Computed values

## third transition state in the aqueous oxidation of the Si-Sn bond of SiH3-SnH3 (a cluster model of SiGeSn) by HO2⁻, 3 further explicit waters, etchant at 1 mol/L, multistep oxidation; at this point: Sn-O forms and O-O breaks
ωB97M-V/SMD//B3LYP-D4 results
central Si atomic charge (IAO): 1.02 e
IAO charge q(Sn) of the leaving atom: -0.19 e

## fluorinated w-ZnO(10-10), 11.9 F nm⁻², surface Zn atom (bonded to 2 O and 3 F; 2.5 Å below the adsorbate-free surface's top heavy atom) beside reacted InMe3 (split into C2H6In (on F and O) and CH3 (on Zn)), coverage 0.75 per nm²
PBEsol ΔSCF on r2SCAN+rVV10 geometries results
remark: its lab check passed, but had no case like this; the surface is metastable, as it has a lower form; other products may be lower
Zn 2p3/2 relative binding energy (substrate line set to zero): 0.44 eV

## baddeleyite-type HfO2, H–Ti complex (H_i–Ti_Hf), charge 0, C1 symmetry, local vibrational mode: the 3rd highest of 3, a bend or wag of H across its bond to O
r2SCAN results
remark: may lie within the host's longitudinal optical band
ω_harm: 861 cm^-1
¹⁸O-labelled mode wavenumber in the harmonic approximation (label replacing one ¹⁶O at 0.98 Å from the H of the defect): 859 cm^-1

## bare α-Al2O3(0001), reaction Zr(NMe2)4 → Zr(NMe2)3* + NMe2* (dissociative adsorption), 1.37 nm² cell
rev-vdW-DF2//r2SCAN+rVV10 results
remark: not checked against measurements
E_ads before reaction (negative = bound): -5.91 eV
energy of reaction from the separated reactants to the product, minimized over the sites tried: -5.72 eV

## O_i point defect near the interface of a-Al2O3 on a-InGaZn4O7, 0.3 Å into the amorphous Al2O3 from interface 2, bonded to 3 Al at charge 0, bonded to 3 Al at charge -2
HSE06 results
remark: one site in one model; the defect moves or rebonds away from this site; not converged with the cell's size; this method missed its lab check; includes rebonding
ΔQ (0/-2): 14.2 amu^½ Å

## Pd2Si (space group P-62m), Fe2P-type structure, in tension along [10-10], other stresses relaxed
r2SCAN results
remark: past the first instability in r2SCAN
tensile stress (true) at 35% extension: 12.6 GPa
tensile stress (true) at 37.5% extension: 13.0 GPa
tensile stress (true) at 40% extension: 13.4 GPa
tensile stress (true) at 42.5% extension: 13.8 GPa
tensile stress (true) at 45% extension: 14.3 GPa
tensile stress (true) at 47.5% extension: 14.8 GPa

## SiC (space group #186), decohesion between adjacent (01-12) planes, 4H polytype, a corrugated cut whose sides interlock by 0.10 Å, with C outermost on one side and Si on the other
r2SCAN results
rigid-body separation energy E_sep at a crack opening of 0.15 Å: 0.282 J m⁻²
rigid-body separation energy E_sep at a crack opening of 0.3 Å: 0.976 J m⁻²
rigid-body separation energy E_sep at a crack opening of 0.45 Å: 1.904 J m⁻²
rigid-body separation energy E_sep at a crack opening of 0.6 Å: 2.941 J m⁻²
rigid-body separation energy E_sep at a crack opening of 0.65 Å: 3.294 J m⁻²
rigid-body separation energy E_sep at a crack opening of 0.8 Å: 4.344 J m⁻²

## Sn in place of one Ti atom 2.8 Å below the Si/Ti-terminated C54-TiSi2(131) surface, axes a < b < c
BEEF-vdW on rescaled rev-vdW-DF2 geometries results
remark: the same calculation in rev-vdW-DF2 missed its lab check on pure metals
E_sub (Sn replacing Ti, solid α-Sn and solid Ti references): 4.41 eV
energy of segregation from the corresponding site 4.6 Å deep to this site (negative if favorable): 0.14 eV

## gaseous [GaI3]2, name: gallium triiodide dimer
G0W0@ωB97X-D3(BJ)//ωB97X-D3(BJ) results
remark: not checked against measurements
IE of occupied level 2, numbered from the top with degenerate levels merged: 9.8 eV
IE of occupied level 3, numbered from the top with degenerate levels merged: 9.8 eV
IE of occupied level 4, numbered from the top with degenerate levels merged: 10.0 eV
IE of occupied level 5, numbered from the top with degenerate levels merged: 10.1 eV
IE of occupied level 6, numbered from the top with degenerate levels merged: 10.4 eV
IE of occupied level 7, numbered from the top with degenerate levels merged: 10.7 eV

## a-In–Ga–Zn–O with cation ratio In:Ga:Zn = 1:4:1, Ga atom (bonded to 5 O; to 4 O without the defect; 2.41 Å from the defect) at interstitial H (charge -1; as a hydroxyl; nearest metals Ga at 2.4 Å, Ga at 2.4 Å, Ga at 2.5 Å, In at 2.6 Å and Ga at 2.8 Å)
LAK on r2SCAN geometries results
remark: such values missed their lab check; a learned potential made the glass; metals trap two of the electrons, and in HSE06 such forms are almost never as stable as charge +1; includes a lasting rearrangement of the glass
C_Q (e²qQ/h) of ⁷¹Ga: 17.3 MHz

## a 4-atom Zn cluster on Ta(110), lowest heaped or upright form
r2SCAN+rVV10 results
d_min(Zn-Zn) in the cluster: 2.47 Å
shortest adsorbate–Ta(surface) distance: 2.67 Å
Bader charge transfer from the cluster to the support (positive when the cluster loses electrons): -0.81 e
cluster net spin magnetic moment from Hirshfeld analysis: 0.0 μB
metal–support adhesion energy of the whole cluster, with the free cluster held in its adsorbed shape (positive if bound): 6.24 eV

## amorphous InGaO_x (In/Ga = 1/5), Ga atom (neighbours O at 1.84, 1.85 and 1.88 Å; H at 1.66 Å; nearest metal Ga at 3.10 Å; 1.66 Å from the defect) at an O vacancy holding one H (charge +1; as H on metal; the missing O was bonded to 3 Ga; nearest metals Ga at 1.7 Å, Ga at 2.1 Å, Ga at 2.2 Å, Ga at 3.4 Å and Ga at 3.6 Å)
LAK on r2SCAN geometries results
remark: such values missed their lab check; a learned potential made the glass; the structure isn't a minimum in HSE06
C_Q (e²qQ/h) of ⁷¹Ga: -16.2 MHz
asymmetry parameter of the nuclear quadrupole interaction: 0.68

## the aqueous equilibrium [Co(C3H3O4)(H2O)5]²⁺ ⇌ [Co(C3H2O4)(H2O)4]⁺ + H2O + H⁺, ligand, in any protonation state: malonate
PBE0-D3(BJ)/SMD//B3LYP-D4 with 12 explicit outer waters results
remark: the same calculation in ωB97M-V/SMD missed its lab check; the method's mean absolute error on like measurements is 2.2 log units; a structure keeps a stray imaginary mode
pKa value at 25 °C: -6.4

## the aqueous cleavage of the Ti-N bond of Ti(NH2)3-NHTi(NH2)3 (a cluster model of a nitrogen-rich nitride of Ti) by HF2⁻, 3 further explicit waters, etchant at 1 mol/L, a path on which the metal first binds the new group
PBE0-D3(BJ)/SMD//B3LYP-D4 results
remark: this method missed its lab check; no saddle was found, so a constrained structure stands in for it; includes the metal's uptake of water; the metal may hold too few waters; forms with a further bridge, which can be much lower, were left out
ΔG of TS2 vs. separated reactants (Ti–N cleavage, 25 °C): -311.7 kJ/mol

## abstraction reaction CH3 + Pt(acac)2 → CH4 + Pt(CH3C(O)CHC(CH2)O)(acac) (gas phase), acac: acetylacetonate
transition-state theory with Eckart tunneling on PW6B95-D3(BJ)//ωB97X-D3(BJ) results
remark: not checked against measurements
log₁₀[k∞(100 °C)/(cm³ molec⁻¹ s⁻¹)]: -16.0
log₁₀[k∞(200 °C)/(cm³ molec⁻¹ s⁻¹)]: -15.4
log₁₀[k∞(300 °C)/(cm³ molec⁻¹ s⁻¹)]: -14.9
log₁₀[k∞(400 °C)/(cm³ molec⁻¹ s⁻¹)]: -14.5

## hydroxylated m-ZrO2(-111) at a bridging OH coverage of 4.5 nm⁻², surface O atom (bonded to 2 H and Zr; donating an H bond to Se; 1.0 Å above the adsorbate-free surface's top heavy atom) beside reacted H2Se (split into HSe (on Zr) and H (on O)), coverage 0.75 per nm²
HSE06 ΔSCF on r2SCAN+rVV10 geometries results
remark: its lab check passed, but had no case like this; other products may be lower
O 1s BE (vs. E_vac of the adsorbate-free surface, one-point calibration to experiment): 538.09 eV
O 1s relative binding energy (substrate line set to zero): 3.46 eV

## silicon-rich amorphous SiN:H containing 13 at.% hydrogen (modeled as Si52N56H16), reaction Si-H + HBr → Si-Br + H2 of one molecule with one Si-H bond, at one 1.48 Å bond picked for a low transition state, with the attacked Si bonded to 1 H and 3 N, and the leaving H to 1 Si, at the transition state
r2SCAN+rVV10 results
remark: the glass is a bond-switching model
partial-Hessian imaginary frequency (remaining host atoms fixed): 181 cm^-1
distance between the attacked Si and the leaving H: 1.79 Å
Si···Br separation of the attacked centre and the guest molecule's Br: 2.80 Å
separation between the incoming molecule's Br and the transferred H: 2.09 Å
H(leaving)–H(transferred) distance: 0.82 Å

## low (α) cristobalite SiO2(101) with 4.9 Si-H per nm², C atom (in C5H9O2; bonded to 2 C and O) of reacted acetylacetone (enol) (turned into C5H9O2 (with H from the slab, on Si)), coverage 0.61 per nm²
r2SCAN+rVV10 results
remark: other products may be lower
minimum bond distance r_min(C–C): 1.34 Å
longest C-C bond distance: 1.49 Å
length of the C–O bond: 1.36 Å
height above the topmost non-hydrogen atom of the adsorbate-free surface: 3.3 Å

## B-Nb2O5 (space group C2/c), Rh on Nb's site
HSE06 results
remark: this charge state isn't settled
nearest-neighbor Rh-O distance (charge state +4): 1.74 Å
displacement of Rh from the lattice site in charge state +4: 0.62 Å
nearest-neighbor Rh-O distance (charge state +1): 1.75 Å
displacement of Rh from the lattice site in charge state +1: 0.21 Å
nearest-neighbor Rh-O distance (charge state 0): 1.75 Å
displacement of Rh from the lattice site in charge state 0: 0.20 Å

## amorphous In-Ga-Zn oxide (In:Ga:Zn = 1:3:6), O atom (bonded to 2 In and 2 Zn; 3.97 Å from the defect) at an O vacancy holding one H (charge -1; as H on metal; the missing O was bonded to 2 Ga and 2 Zn; nearest metals Zn at 1.8 Å, Zn at 2.2 Å, Ga at 2.7 Å, Ga at 3.1 Å and Ga at 3.4 Å)
HSE06 on r2SCAN geometries results
remark: such values missed their lab check; a learned potential made the glass; it may ionize in a larger cell; metals trap two of the electrons, and in HSE06 such forms are almost never as stable as charge +1
electric quadrupole coupling constant C_Q of the O-17 nucleus: 2.46 MHz

## Si (space group #227), Re substituting for Si at an undissociated screw dislocation, Burgers vector 1/2⟨110⟩, line along ⟨110⟩, core structure: glide set, reconstructed with a double period, one defect per 15.4 Å of line
r2SCAN results
dNN(Re), bulk, q = -1: 2.34 Å
q_Löwdin(Re), bulk, defect charge -1: 0.06 e

## ordered Mg0.5Zn0.5Se (space group #115), Sb-on-Se substitution (SbSe), an ordered alloy
r2SCAN+rVV10 results
remark: this charge state isn't settled
QTAIM charge of the Sb atom with the defect in the +1 charge state: -0.54 e

## wurtzite GaN, Mg–Be complex (MgGa–BeGa), net spin 1 μB at charge +1 and 0 μB at charge 0
r2SCAN results
remark: one charge is never the lowest (negative U); the spin is unsure; one charge would lose its carrier to a band
ΔQ (+1/0): 1.97 amu^½ Å
ΔR_max between charge states +1 and 0: 0.19 Å

## reaction Ir(MeCp)(chd)* + H* → Ir(chd)* + MeCpH* on Ir(100), MeCpH: 1-methylcyclopentadiene, chd: 1,3-cyclohexadiene
harmonic transition-state theory on r2SCAN+rVV10//rev-vdW-DF2 results
remark: the same calculation in rev-vdW-DF2 missed its lab check on barriers; the saddle is only one stage's, and another may be higher; the barrier may be far too high, as the path may not begin at the reactant's lowest pose; DFT didn't follow the whole path
log10(k_rev/s⁻¹) at 300 °C, per site at unit coverages: -1.2

## the reaction Ru(hfac)2(CO)2* → Ru(hfac)(CO)2* + hfac* on Ru(0001) precovered with 5.0 O per nm², 1.59 nm² cell, hfac: hexafluoroacetylacetonate
rev-vdW-DF2 results
remark: this method missed its lab check on clean surfaces' barriers; the barrier may be too high, as the path starts above the reactants' lowest state; the clean surface was searched harder than the layer; DFT didn't follow the whole path; the clean surface's value is doubtful; it binds differently on the clean surface
change in transition-state energy from the clean surface, with both energies relative to the gas: 1.07 eV

## B1 PbS, Cd-on-Pb substitution (CdPb), with the pure elements as reservoirs
rev-vdW-DF2 with HSE06 band edges results
remark: not checked against measurements
defect formation energy at mid-gap: 0.16 eV
favoured charge state with the Fermi energy at the middle of the band gap: 0.00 e

## *CH2OH → *CHOH + *H on Ni2Al3(10-11) (Al-terminated)
optB88-vdW//rev-vdW-DF2 results
remark: the same calculation in rev-vdW-DF2 missed its lab check
ETS − EIS, with the adsorbed reactant as initial state: 1.63 eV

## Dy2O3 (space group Ia-3), Ba on Dy's site, on the 8a site with 6 O neighbours at a mean 2.28 Å
r2SCAN results
nearest-neighbor Ba-O distance (charge state +1): 2.55 Å
displacement of Ba from the lattice site in charge state +1: 0.16 Å
nearest-neighbor Ba-O distance (charge state 0): 2.56 Å
displacement of Ba from the lattice site in charge state 0: 0.06 Å

## amorphous In-Zn oxide (In:Zn = 5:1), In atom (neighbours O at 2.06, 2.14, 2.18 and 2.24 Å; nearest metal In at 3.29 Å; 1.95 Å from the defect) with the most spin in its sphere at an O vacancy with one H 2.5 Å away (charge 0; as H on metal; the missing O was bonded to 3 In and 1 Zn; the metals nearest to the vacant site are In at 2.0 Å, In at 2.4 Å, In at 2.5 Å, In at 2.5 Å and Zn at 3.7 Å)
HSE06 on r2SCAN geometries results
remark: not checked against measurements; a learned potential made the glass; it may ionize in a larger cell; this method's Ga and In couplings were 30 to 70% too small in two measured radicals; the isotropic part lacks core polarization; this form is never the stable one in HSE06
a_iso(¹¹⁵In): 3600 MHz
principal ¹¹⁵In hyperfine coupling constant of least magnitude: 3509 MHz
¹¹⁵In A-tensor principal value (middle by absolute value): 3513 MHz
¹¹⁵In hyperfine coupling tensor principal component (largest in magnitude): 3779 MHz

## gas-phase conversion of Ga(C2H5)F2 to GaF3 via protonolysis by HF with release of C2H6
transition-state theory with Eckart tunneling on ωB97M-V//ωB97X-D3(BJ) results
remark: this method missed its lab check on rates
high-pressure-limit log₁₀(reaction efficiency per collision) at 100 °C: -10.7
high-pressure-limit log₁₀(reaction efficiency per collision) at 200 °C: -9.3
high-pressure-limit log₁₀(reaction efficiency per collision) at 300 °C: -8.4
high-pressure-limit log₁₀(reaction efficiency per collision) at 400 °C: -7.7

## short-circuited capacitor of tetragonal P4mm PbTiO3(001) with VN(001) electrodes, 16 cation planes thick, ending in TiO2 below and PbO above, rock-salt VN strained to fit the film, abrupt single-domain model, polarized away from the top interface, planes counted from the interface that the polarization points away from
r2SCAN+rVV10 results
remark: not checked against measurements; the electrode is strained by up to 5.3%
Bader charge averaged over the cations in cation plane 1: 1.34 e
Bader charge averaged over the cations in cation plane 2: 2.23 e
Bader charge averaged over the cations in cation plane 3: 1.42 e
Bader charge averaged over the cations in cation plane 4: 2.26 e
Bader charge averaged over the cations in cation plane 5: 1.42 e
Bader charge averaged over the cations in cation plane 6: 2.27 e

## TaN (space group #189), lanthanum impurity atoms dissolved, rich limits set by the pure elements or spontaneous vacancies, ignoring other compounds
optB86b-vdW on r2SCAN geometries results
remark: the same calculation in r2SCAN missed its lab check; may not be converged with the cell's size; this route is in doubt
equilibrium activation energy for diffusion by the Ta vacancy mechanism, relative to its most stable site (Ta-rich limit): 7.57 eV
N-rich equilibrium activation enthalpy of diffusion via V_Ta, with its most stable site as the zero of energy: 4.89 eV